When the (10-10) surface of TaMoAs2 [P-6m2] is calculated with r2SCAN meta-GGA, the surface energy is 1.91 J/m². When the (10-1) surface of In3AsTe3 [Cm] is calculated with r²SCAN+rVV10 (remark: perhaps lowered by a distortion), the surface energy is 0.51 J/m². We ran r²SCAN+rVV10 on the (40-3) surface of InPb3Bi [Cm] and found that its surface energy is 0.47 J/m². We ran r2SCAN meta-GGA on the (211) surface of Ba4Cu3Si20 [Pm-3n] and found that its surface energy is 0.94 J/m². We ran DFT (PBEsol) on the (010) surface of Ca2TcC2 [Pnma] and found that its surface energy is 1.10 J/m². When the (211) surface of Mg3Hg [Pm-3m] is calculated with r2SCAN meta-GGA, the surface energy is 0.72 J/m². When the LiRu2Si (110) surface [Fm-3m] is calculated with r2SCAN meta-GGA, the surface energy is 1.94 J/m². When the O9P2Sb2Tl2 (100) surface [Cm] is calculated with r2SCAN meta-GGA, the surface energy is 0.10 J/m². We ran r²SCAN+rVV10 on the Ba16CuGa4N16Zn3 (010) surface [P-1] and found that its surface energy is 0.77 J/m². When the Ca2InRh3 (0001) surface [R-3m] is calculated with r2SCAN meta-GGA, the surface energy is 1.21 J/m². When the (0001) surface of Lu3SiSe2 [P-3m1] is calculated with r2SCAN meta-GGA, the surface energy is 1.00 J/m². We ran r²SCAN+rVV10 on the CsInTe3Zn (110) surface [C2/c] and found that its surface energy is 0.35 J/m². When a (101) slab of paratellurite (tellurium dioxide) is calculated with r2SCAN meta-GGA, the surface energy is 0.36 J/m². We ran r²SCAN+rVV10 on the PrTe2Tl (0001) surface [R-3m] (alternative termination) (remark: may be polar) and found that its surface energy is 0.68 J/m². When the (113) surface of WRe [P4/nmm] is calculated with r2SCAN meta-GGA, the surface energy is 3.49 J/m². We ran r²SCAN+rVV10 on the Bi2Rh3Y (10-11) surface [P6/mmm] (remark: perhaps lowered by a distortion) and found that its surface energy is 1.02 J/m². We ran r2SCAN meta-GGA on the BLaN2 (001) surface [P2_1] and found that its surface energy is 1.13 J/m². We ran r²SCAN+rVV10 on the sodium metavanadate (0001) surface [R-3] and found that its surface energy is 0.63 J/m². We ran r2SCAN meta-GGA on the Cs3Ge3Hf2LuO16Te (021) surface [Cm] and found that its surface energy is 0.75 J/m². When the (110) surface of Ir2Pt6BeSi3 [F-43m] is calculated with r2SCAN meta-GGA, the surface energy is 2.07 J/m². When the (0001) surface of L11 CoPt [R-3m] is calculated with r2SCAN meta-GGA, the surface energy is 1.85 J/m². We ran r2SCAN meta-GGA on the Mg2O8Ti3 (023) surface [P-1] and found that its surface energy is 1.20 J/m². When the (11-22) surface of RbCuSe [P63/mmc] is calculated with r²SCAN+rVV10, the surface energy is 0.44 J/m². When the AsHgNaS4 (101) surface [I-4] is calculated with r²SCAN+rVV10, the surface energy is 0.31 J/m². When the KMoO5Sb (121) surface [P2_1/c] is calculated with r²SCAN+rVV10, the surface energy is 0.51 J/m². We ran r²SCAN+rVV10 on the AgBi2LiO4 (121) surface [Iba2] and found that its surface energy is 0.77 J/m². We ran r2SCAN meta-GGA on the CdCu2Se3SiTe (010) surface [Cm] and found that its surface energy is 0.49 J/m². When the (201) surface of Sb2TeS2 [Pnma] is calculated with r²SCAN+D4, the surface energy is 0.20 J/m². When the GaPt (11-20) surface [P6_3/mmc] is calculated with r2SCAN meta-GGA, the surface energy is 1.27 J/m². We ran r2SCAN meta-GGA on the Fe2WZn (110) surface [Fm-3m] and found that its surface energy is 2.38 J/m². We ran r2SCAN meta-GGA on the (112) surface of LaY2C6 [C2/m] and found that its surface energy is 0.72 J/m². We ran r2SCAN meta-GGA on the (02-21) surface of V2Mo3 [R-3m] and found that its surface energy is 3.28 J/m².